Compound & Symmetry & Functional & PBEsol Reuss bulk modulus K_R at 300 K [GPa] \\
\hline
monoclinic FeCoSi2 & P21 & PBEsol, Reuss's bound at 300 K & 223.4 \\
cubic Ta2Co6B & Fm-3m & PBEsol, Reuss's bound at 300 K & 267.8 \\